{"compound": "a-InGaZnO4 (low density, 5.53 g/cc)", "system": "O atom (neighbours Ga at 1.88 Å (which has 4 O), Zn at 1.91 Å (5 O), In at 2.06 Å (5 O); 2.45 Å from the defect) at an O vacancy holding one H (charge -1; as H on metal; the missing O was bonded to 1 In, 1 Ga and 2 Zn; nearest metals Zn at 1.9 Å, Ga at 1.9 Å, In at 2.3 Å, Zn at 2.4 Å and Ga at 3.5 Å)", "method": "r2SCAN ΔSCF", "remark": "not checked against measurements; a learned potential made the glass; it may ionize in a larger cell; metals trap two of the electrons, and in HSE06 such forms are almost never as stable as charge +1; without the cell's charged background, about 0.2 eV higher per unit of positive charge", "ΔEB(O 1s) with respect to the pristine-film O average [eV]": -0.47}